DFT results

Crystal; Symmetry; Case; Functional; Result
SnPtS4; -; sheet; BLYP; me* 0.57 mₑ
yttrium indium gallium oxide (Y₂InGaO₆); P6̄m2; -; r²SCAN; mh* (harmonic average over directions) 1.240 mₑ